alpha-Al₂O₃, V_Al, charge +1, spin 1, about C1 symmetry, nucleus: Al with 6 O at 1.82 to 1.98 Å, 1.93 Å from the atom with the most spin by PBEsol on HSE06 geometries (remark: the state is in doubt; the isotropic part lacks core polarization) -> ²⁷Al Fermi contact coupling A_iso -9.45 MHz, axial part b of the aluminum-27 hyperfine interaction (A∥ = A_iso + 2b) 0.44 MHz
wurtzite AlN [P6₃mc], N_Al, charge +3, spin 1/2, about Cs symmetry, nucleus: Al with 4 N at 1.88 to 1.90 Å, 4.6 Å from the atom with the most spin, mean of 2 alike by PBEsol on HSE06 geometries (remark: the isotropic part lacks core polarization) -> ²⁷Al Fermi contact coupling A_iso 5.63 MHz, axial part b of the aluminum-27 hyperfine interaction (A∥ = A_iso + 2b) 1.62 MHz